Simulation summary

VCrNaCl₆ (P-31c, #163) by r2SCAN+U => VB effective density of states at 300 K 2.5e+21 cm^-3, separation of the two highest valence bands in the VBM spin channel 0.00 eV, energy separation between the spin-up and spin-down valence-band maxima 2.16 eV
AgMgCrF6 (P-31c) by r2SCAN+U => VB effective density of states at 300 K 1.2e+21 cm^-3, separation of the two highest valence bands in the VBM spin channel 0.00 eV, energy separation between the spin-up and spin-down valence-band maxima 0.08 eV